LiNiAsO4 in Imma (element: Li) was studied in r2SCAN meta-GGA, where its energy above hull (E_hull) of the Li-free host framework equals 149 meV/atom.
Within r2SCAN meta-GGA, LiMgRhCl6 in R3 (element: Li) is found to have an energy above hull (E_hull) of the Li-free host framework of 47 meV/atom.
LiCo(SO4)2 in C2/m (element: Li) was studied in r2SCAN+U, where its energy above hull (E_hull) of the Li-free host framework equals 78 meV/atom.
Within r2SCAN+U, VCuLiF7 in #2 (element: Li) is found to have an energy above hull (E_hull) of the Li-free host framework of 82 meV/atom.
Within r2SCAN+U, Mo2CrLiO8 in #1 (element: Li) is found to have an energy above hull (E_hull) of the Li-free host framework of 95 meV/atom.
CoLiP3O9 in #19 (element: Li) was studied in r2SCAN+U, where its energy above hull (E_hull) of the Li-free host framework equals 9 meV/atom.